PET-OMat-S (machine-learned potential) gives the FeCo₂NiB₂(1 1 0) surface [Fmm2] (5.4 Å film) a surface energy of 2.47 J/m².
PBE+D4 predicts that GaAl3PAs3 [Amm2] (remark: doubtful: the pseudopotential, basis or grid may have caused an error) has a highest zone-centre vibration of the computed cell of 411.3 cm⁻¹.
PBE predicts that a neutral Se vacancy (4-fold site) in Bi2Se3O10 [C2/c] (30-atom cell) has a mean outward shift of the defect site's first shell of neighbours of -0.690 Å and a largest shift of a host atom of 1.645 Å.
PBE gives the In₂AlAs₃(1 0 0) surface [I4̄m2] (4.2 Å film) (remark: doubtful: it includes the strain energy of another functional's geometry) a surface energy of 0.42 J/m².
PBE gives a mercury substitutional on indium in ordered In₀.₂₅Ga₀.₂₅Al₀.₅P [Pm] (1 in 4) a substitution energy of 1.54 eV.
PBE gives ordered Ge₀.₅Sn₀.₅O₂ [P2₁/c] a volume of 11.1 Å³ per atom.
PBEsol gives an aluminum substitutional on germanium (site 1 of 7) in ordered Sn₀.₂₅Ge₁.₇₅C [Cm] (1 in 21) a density of states within about 0.4 eV of the Fermi level of 0.116 states/eV per atom.
PBE gives the YVSi₂(1 1 0) surface [Pmc2₁] (9.2 Å film) a surface energy of 1.06 J/m².